Calculated properties

| formula | space group | functional | net magnetic moment [μB per atom] |
|---|---|---|---|
| Ti6C4As | P63/mmc | r²SCAN | 0.00 |
| TlBa2FeO5 | Cmc21 | r²SCAN+U | 0.00 |
| orthorhombic W$_{3}$Y$_{2}$O$_{12}$ | - | r²SCAN | 0.00 |
| ordered Ba$_{0.25}$Sr$_{0.75}$O | Pm-3m | r²SCAN+rVV10 | 0.00 |